Calculated properties

When a free-standing (-111) film of 6 cation layers cut from monoclinic (P21/c) HfO2 (bare, doped with 2 Lu for Hf and 1 O vacancy per 44 Å² cell, dopants in the outermost cation layer) is calculated with LDA on r2SCAN+rVV10 geometries (remark: the same calculation in r2SCAN+rVV10 missed its lab check), the segregation energy from the film's middle (negative if favorable) is -0.943 eV per Lu.